First-principles data

A dilute As solute in MnFeGe [P-3m1] was studied in r²SCAN (remark: it replaces Ge; with a chemical potential of -0.2 eV for the replaced atom), where its heat of solution from its element equals -0.22 eV.
A dilute P impurity in LiTbGe [P-62m, No. 189] was studied in r²SCAN (remark: it replaces Ge; with a chemical potential of -2.46 eV for the replaced atom), where its heat of solution from its element equals -3.68 eV.
A dilute Sn impurity in Cu3AsSe4 [I-42m, No. 121] was studied in r²SCAN (remark: it replaces As; with a chemical potential of -0.28 eV for the replaced atom), where its heat of solution from its element equals -1.51 eV.
A dilute P impurity in Pt3Si [Pnma, No. 62] was studied in r²SCAN (remark: it replaces Si; with a chemical potential of -2.41 eV for the replaced atom), where its heat of solution from its element equals -1.28 eV.
A dilute In impurity in L10 CoPt was studied in r²SCAN (remark: it replaces Co; with a chemical potential of -0.1 eV for the replaced atom), where its heat of solution from its element equals -0.51 eV.
A dilute Mo impurity in Ag (silver) was studied in r²SCAN (remark: it replaces Ag), where its heat of solution from its element equals 2.50 eV, its heat of solution at saturation equals 2.50 eV, its change of volume equals 1.6 Å³ per solute atom, its solute moment equals 2.7 μB and its strongest binding with a neighbouring vacancy equals -0.09 eV.
Within r²SCAN, a dilute Sn impurity in alpha-diplatinum silicide (remark: it replaces Si; with a chemical potential of -1.88 eV for the replaced atom) is found to have a heat of solution from its element of -0.30 eV.
A dilute Mn impurity in HfRh [Pm-3m, No. 221] was studied in r²SCAN (remark: it replaces Hf; with a chemical potential of -0.45 eV for the replaced atom), where its heat of solution from its element equals -0.16 eV.
Within r²SCAN, a dilute Si solute in L10 MnIr [P4/mmm] (remark: it replaces Mn; with a chemical potential of -0.91 eV for the replaced atom) is found to have a heat of solution from its element of -1.07 eV.
Within r²SCAN, a dilute Hf atom occupying a Cr lattice site in Cr2B (dichromium boride) [I4/mcm, No. 140] (remark: with a chemical potential of 0.0 eV for the replaced atom) is found to have a heat of solution from its element of 1.12 eV.
A dilute Cu solute in TiW [Fd-3m] was studied in r²SCAN (remark: it replaces Ti; with a chemical potential of 0.0 eV for the replaced atom), where its heat of solution from its element equals 0.38 eV.
A dilute Sb impurity in FeNi8 [I4/mmm, No. 139] was studied in r²SCAN (remark: it replaces Fe; with a chemical potential of -0.54 eV for the replaced atom), where its heat of solution from its element equals 0.21 eV.